Computed values

(101)-oriented alpha-cristobalite SiO<sub>2</sub> with 4.9 Q3 Si-OH surface sites per nm², band of the antisymmetric C-H stretch of CH3 bonded to Mo (one mode per cell) at the reacting site after the step O-MoCl4* + AlMe3 → O-MoMeCl3* + AlMe2Cl (earlier: MoCl5 binds at O-H and loses Cl as HCl), A<sub>cell</sub> = 1.6 nm² by rev-vdW-DF2 (remark: not checked against measurements; the product may have lower forms) -> infrared intensity (per cell, field normal to the surface) 0.1 km/mol